First-principles data

According to hybrid DFT (HSE06), Al2SSe (space group Cmme) (superlattice, 2/2 stacking) has a mean distance from Se to its 5 nearest neighbours of 2.672 Å.
According to r2SCAN+rVV10, Sn2SeS (space group P-1) (2 + 2 superlattice) has a mean distance from Se to its 5 nearest neighbours of 2.998 Å.